Task: estimate the r2SCAN meta-GGA result for SrCa4P8 [C2/m] (at 300 K).
Answer: median mean free path of heat-carrying phonons 30 nm, median group velocity of heat-carrying phonons 3.1 km s⁻¹ and median lifetime of heat-carrying phonons 9.3 ps

Task: estimate the r2SCAN meta-GGA result for SrSnTeO6 [P312] (at 600 K).
Answer: median mean free path of heat-carrying phonons 17 nm, median group velocity of heat-carrying phonons 2.7 km s⁻¹ and median lifetime of heat-carrying phonons 6.4 ps

Task: estimate the r2SCAN meta-GGA result for orthorhombic Cd2 Ge1 P4 [Pnma] (temperature: 600 K).
Answer: median mean free path of heat-carrying phonons 42 nm, median group velocity of heat-carrying phonons 2.2 km s⁻¹ and median lifetime of heat-carrying phonons 21 ps

Q: What does r²SCAN+rVV10 give for KAuSe2 [P4/mbm] (at 300 K)?
A: The median mean free path of heat-carrying phonons is 20 nm, the median group velocity of heat-carrying phonons is 1.8 km s⁻¹ and the median lifetime of heat-carrying phonons is 10 ps.

Q: What does r²SCAN+rVV10 give for La3AlS6 [Cmc21] (at 300 K)?
A: The median mean free path of heat-carrying phonons is 83 nm, the median group velocity of heat-carrying phonons is 2.3 km s⁻¹ and the median lifetime of heat-carrying phonons is 30 ps.

Q: What does r2SCAN meta-GGA give for monoclinic Ga1 Ni2 S1 Se2 [Cc] (temperature: 300 K)?
A: The median mean free path of heat-carrying phonons is 56 nm, the median group velocity of heat-carrying phonons is 2.4 km s⁻¹ and the median lifetime of heat-carrying phonons is 20 ps.

Q: What does r2SCAN meta-GGA give for ZnGa2Se2S2 [C2] (at 300 K)?
A: The median mean free path of heat-carrying phonons is 140 nm, the median group velocity of heat-carrying phonons is 2.4 km s⁻¹ and the median lifetime of heat-carrying phonons is 51 ps.

Q: What does r²SCAN+U give for monoclinic cesium chromium vanadium oxide (CsCrV₂O₇) [P2/c] (temperature: 600 K)?
A: The median mean free path of heat-carrying phonons is 5.6 nm, the median group velocity of heat-carrying phonons is 2.1 km s⁻¹ and the median lifetime of heat-carrying phonons is 3.2 ps.

Q: What does r2SCAN meta-GGA give for orthorhombic lanthanum silver gallium sulfide (La₂AgGaS₅) [Cmc2₁] (temperature: 300 K)?
A: The median mean free path of heat-carrying phonons is 9.0 nm, the median group velocity of heat-carrying phonons is 2.0 km s⁻¹ and the median lifetime of heat-carrying phonons is 5.3 ps.

Q: What does r²SCAN+U give for monoclinic manganese metagermanate (temperature: 600 K)?
A: The median mean free path of heat-carrying phonons is 15 nm, the median group velocity of heat-carrying phonons is 3.0 km s⁻¹ and the median lifetime of heat-carrying phonons is 4.4 ps.

Task: estimate the r2SCAN meta-GGA result for Sc2OSe2 [C2/m] (at 300 K).
Answer: median mean free path of heat-carrying phonons 35 nm, median group velocity of heat-carrying phonons 2.6 km s⁻¹ and median lifetime of heat-carrying phonons 12 ps

Q: What does r2SCAN meta-GGA give for NdTaO4 [C2/c] (at 600 K)?
A: The median mean free path of heat-carrying phonons is 6.0 nm, the median group velocity of heat-carrying phonons is 2.6 km s⁻¹ and the median lifetime of heat-carrying phonons is 2.4 ps.